Calculated properties

Q: What does r2SCAN+rVV10 give for the band of the bend of CH bonded to two C and Ru (the 2nd highest in wavenumber of 6 such; one mode per cell) at the reacting site after the step O-H* + RuCpEt(CO)2 → O-Ru(C5H5)(CO)2* + C2H6 on Q³ α-cristobalite SiO$_{2}$(101) surface (4.9 SiOH nm⁻²) (cell area 1.6 nm²) (remark: such values missed their lab check in r2SCAN+rVV10; the product may have lower forms)?
A: The band position (harmonic approximation) is 1279 cm-1 and the harmonic wavenumber with deuterium substituted for hydrogen is 1003 cm-1.